With r2SCAN+U, we obtain for ZnMnF₆ [P-31c, #163] a cell volume per atom of 11.4 Å3/atom.

Calculations on Y₂ZnMnO₆ [P2₁/c, #14] with r2SCAN+U yield an electron mass parallel to the b-axis of 1.6 m_e, a me* at 4° from the ab-plane normal of 2.0 m_e and a conduction-band effective mass at 4° from the a axis of 2.8 m_e.